Simulation summary

- hexagonal CsMnF3 (P63/mmc): the calculation of canting by spin-orbit coupling (symmetry alone) canting angle 0.00 °, weak moment per magnetic atom 0.000 μB, weak magnetisation μ0M 0 mT
- PbMn2F6 (Pmn21): r2SCAN+U with spin-orbit coupling canting angle 0.17 °, weak moment per magnetic atom 0.014 μB
- CaMnO3 (Pnma): r2SCAN+U with spin-orbit coupling canting angle 2.68 °, weak moment per magnetic atom 0.134 μB